According to r²SCAN+SOC, Cu2Te2S [#12] has a volume of 22.7 Å³/atom.

At the BEEF-vdW level, Cd5ZnSe6 [P3m1] shows a volume of 29.5 Å³/atom.

According to MACE-MPA-0 (machine-learned potential), Pb4ZnSe2Te3 [#119] has a volume of 41.2 Å³/atom.

At the DFT-r2SCAN level, Rb4AuI3 [Cmmm] (at 6 GPa) shows a volume of 36.5 Å³/atom.

According to HISS+SOC, the Zr-Au-Zn compound Zr2AuZn [#47] has a volume of 19.0 Å³/atom.

At the HISS level, Fe2Ag2SeTe3 [#5] (remark: not the ground state) shows a volume of 29.1 Å³/atom.

According to DFT-r2SCAN, the Mg-Zn-Al compound MgZn2Al3 [#65] has a volume of 16.4 Å³/atom.

According to DFT-PBEsol, AlGa3NAs3 [#6] ((001) biaxial strain, ε = -0.5%) has a volume of 19.0 Å³/atom.

According to PET-OMat-S (machine-learned potential), Au2KCs3AsP [#6] ((001) biaxial strain, ε = -1%) has a volume of 36.0 Å³/atom.

At the DFT-PBEsol level, LiCd2AlSe4 [I-4] (at 4 GPa) shows a volume of 23.4 Å³/atom.

According to DFT-r2SCAN, BeHg2ZnS4 (beryllium mercury zinc sulfide) [#156] has a volume of 21.2 Å³/atom.

According to optB88-vdW, AsBi3P2 [Cm] has a volume of 28.8 Å³/atom.

According to vdW-DF2, Sn3Si6C [#44] has a volume of 24.3 Å³/atom.

According to DFT-HSE06, CaAg2Se2 (calcium silver selenide) [#139] has a volume of 22.5 Å³/atom.

According to HISS+SOC, Ag2Ba2SeTeF2 [#99] has a volume of 23.8 Å³/atom.

According to TM, VRuCoSi3 [R3m] has a volume of 13.9 Å³/atom.